Computed values

Si incorporated on the P sublattice (Si(P)) in FePS [No. 14] (12.5% Si-doped) was studied in PBEsol+DMFT, where its largest lasting magnetic moment of any d shell in the paramagnetic regime equals 0.651 Bohr magnetons and its largest instantaneous d-electron local moment equals 1.767 Bohr magnetons.
Sn substituting for Mg (next to 10 Mg and 2 Ni) in Mg5Ni [P-62m] (1 in 30) was studied in DFT-HSE06, where its electronic density of states near the Fermi level (within about 0.4 eV) equals 0.312 states/eV per atom.
Within AM05, CaHfO3(11-20) [No. 148] (5.5-Å-thick slab) is found to have an electron affinity χ of 1.62 eV.
Sn incorporated on the Al sublattice (Sn(Al)) in MgAlB4 [No. 191] (1 of 4 replaced) was studied in PET-MAD-S 1.6 (machine-learned potential), where its energy of substitution equals 3.87 eV.
A neutral vacant Ag site (Va(Ag)) (next to 11 Ag and 1 P) in Ag8P [No. 139] (27-site supercell, μ_Ag at the Ag-rich limit) was studied in PET-OMat-S (machine-learned potential), where its E_f equals 0.66 eV.
TiAu2Cu(110) [No. 123] (6.3-Å-thick slab) was studied in DFT-HSE06, where its electronic density of states near the Fermi level (within about 0.2 eV) equals 0.370 states/eV per atom, its degree of spin polarisation around E_F equals 8.24 % and its maximum site-projected spin moment equals 1.044 Bohr magnetons.
Within DFT-r2SCAN, a neutral vacant Te site (Va(Te)) (site 1 of 2) in La6Bi2AsTe3 [No. 2] (pure-element reservoirs, 36-atom supercell) is found to have an E_f of 4.58 eV.
The (10-10) surface of PtAgBi2 [P-3m1] (3.8 Å film) was studied in HSE12 (remark: doubtful: it includes the strain energy of another functional's geometry), where its γ_surf equals 0.42 J/m^2.
Within MACE-MPA-0 (machine-learned potential), Pt5Sn(100) [No. 12] (12.5-Å-thick slab) is found to have a γ_surf of 1.64 J/m^2.
Within r2SCAN+SOC, the (001) surface of ScW [P4/nmm] (7.5 Å film) is found to have a workfunction of 2.95 eV.
Within HSEsol, a neutral Co vacancy in ScCo2 [Fd-3m] (24-atom cell) (remark: doubtful: the cells may be in different spin or electronic states, so their differences needn't come from the stated change) is found to have an electronic density of states near the Fermi level (within about 0.4 eV) of 0.407 states/eV per atom, a degree of spin polarisation around E_F of -14.08 %, a total magnetic moment per cell of 17.37 Bohr magnetons and a maximum site-projected spin moment of 1.833 Bohr magnetons.
Neutral antisite Te on the Mn sublattice (Te(Mn)) in MnTe2 [No. 63] (24-atom host supercell) was studied in r2SCAN+rVV10, where its electronic density of states near the Fermi level (within about 0.4 eV) equals 0.321 states/eV per atom, its degree of spin polarisation around E_F equals 13.80 %, its total magnetic moment per cell equals 3.353 Bohr magnetons and its maximum site-projected spin moment equals 3.721 Bohr magnetons.
Within DFT-PBEsol, Al4GaNP4 [No. 44] is found to have an electron band mass of 0.19 m₀.
A (10-10)-oriented slab of Hf6AgSb2 (about 13 Å thick, orientation given in the ordered crystal's axes, with scandium in place of the outermost hafnium) was studied in HSEsol, where its workfunction equals 3.72 eV.
Within DFT-r2SCAN, Co3Ni2(10-11) [No. 166] (6.3-Å-thick slab) is found to have a net spin moment of 1.44 μ_B/atom.
Within DFT-HSE06, LaCoIrGe2(100) [No. 119] (6.1-Å-thick slab) is found to have an electronic density of states near the Fermi level (within about 0.2 eV) of 0.348 states/eV per atom.
Within DFT-r2SCAN, Zr2TiNbN4 [No. 187] is found to have an electronic density of states near the Fermi level (within about 0.4 eV) of 0.367 states/eV per atom.
BiSb7 [No. 160] was studied in DFT-r2SCAN, where its volume per atom equals 32.4 Å³ per atom.
Within MACE-MPA-0 (machine-learned potential), LaCuAl3 [No. 42] is found to have a G_VRH of 51.14 GPa, a Hill-averaged Young's modulus of 126.2 GPa, an elastic stiffness c11 of 141.4 GPa, an elastic stiffness c12 of 33.22 GPa, an elastic stiffness c13 of 59.62 GPa and an elastic stiffness c33 of 125.7 GPa.
Within DFT-r2SCAN, the (110) surface of FeZn [P4/mmm] (10.7 Å film) (remark: doubtful: it includes the strain energy of another functional's geometry) is found to have a γ_surf of 1.83 J/m^2.
Al incorporated on the Ga sublattice (Al(Ga)) (site 2 of 2) in In2GeGa2Te5 [No. 8] (1 of 6 replaced) was studied in r2SCAN+SOC (remark: doubtful: it includes the strain energy of another functional's geometry), where its energy of substitution equals -0.16 eV.
Within optB86b-vdW, a sheet of Sn2Te2Se [R-3m] (1 layer) (remark: doubtful: the k-mesh, or the interpolation on it, may be too coarse) is found to have an electronic density of states near the Fermi level (within about 0.2 eV) of 0.487 states/eV per atom.
A15 Cr3Pt was studied in DFT-PBEsol, where its a-axis lattice constant equals 4.617 Å, its ρ_calc equals 11.85 g cm⁻³, its average nearest-neighbor distance equals 2.376 Å and its average nearest-neighbor distance around Cr (CN = 14) equals 2.683 Å. In the lab, it shows a = 4.706 Å (A15).
Within DFT-HSE06, Sr2MoWO8 [No. 119] is found to have a volume per atom of 17.0 Å³ per atom.
Within DFT-PBEsol, a neutral vacant Rh site (Va(Rh)) (5-fold site) in Ca2Rh3PtSn4 [No. 115] (30-atom host supercell) is found to have an electronic density of states near the Fermi level (within about 0.4 eV) of 0.537 states/eV per atom.
Within PBE0, Cu incorporated on the vanadium sublattice (Cu(V)) in shcherbinaite (V2O5) (1 of 8 replaced) is found to have a calculated occupied-unoccupied gap of 2.546 eV, a total magnetic moment per cell of 2 Bohr magnetons and a maximum site-projected spin moment of 1.327 Bohr magnetons.
Pd incorporated on the Co sublattice (Pd(Co)) (site 2 of 4) in Zr3Co8In [No. 156] (1 of 24 replaced) was studied in N12 (remark: doubtful: it includes the strain energy of another functional's geometry), where its energy of substitution equals -0.15 eV.
Within DFT-r2SCAN, a neutral Sr-on-Zn antisite in SrIrZnO5 [C2/c] (32-atom cell) is found to have a mean outward relaxation of the nearest neighbours around the defect of 0.297 Å and a greatest distance moved by any host atom of 0.387 Å.
Mo12CoIr3 [No. 202] was studied in DFT-r2SCAN, where its ρ_calc equals 12.21 g cm⁻³, its average nearest-neighbor distance equals 2.531 Å, its a-axis lattice constant equals 9.905 Å, its average nearest-neighbor distance around Ir (CN = 12) equals 2.781 Å and its average nearest-neighbor distance around Co (CN = 12) equals 2.732 Å.
ScTaCo2Bi2 [No. 31] was studied in SG4 (remark: doubtful), where its electron band mass equals 1.40 m₀.
Within DFT-r2SCAN, Ru substituting for Co (site 1 of 4) in Sc3Co8Sn [P3m1] (1 in 24) is found to have an energy of substitution of -0.23 eV.
Within optPBE-vdW, a neutral Sn interstitial in Ca2Ir2InSn3 [Cm] (32-atom cell, from the pure elements) (remark: doubtful: it includes the strain energy of another functional's geometry) is found to have an E_f of 3.24 eV.